Computed values

GGA-PBEsol run on CGaMn₄ [I422, tetragonal] (remark: not the ground state; doubtful) finished: formation energy per atom = 0.37 eV atom⁻¹
PET-OMAD-S (machine-learned potential) run on TiNb2N3 [P63mc] (remark: without LO-TO splitting) finished: top zone-centre optical mode = 594 cm^-1
AM05 run on CsRbSe [P4/nmm, tetragonal] finished: formation energy per atom = -1.17 eV atom⁻¹
GFN1-xTB (tight binding) run on AlGaIn₄N₆ [Pm, monoclinic] finished: atomic volume = 15.5 A^3/atom